Calculated properties

With r²SCAN, we obtain for Vac_{Zn}⁰ in chalcopyrite zinc tin diarsenide a ΔM_tot per vacancy of 0.00 μB.
With r²SCAN, we obtain for a neutral Ge vacancy in In2GeTe (space group I-42d) a ΔM_tot per vacancy of 0.00 μB.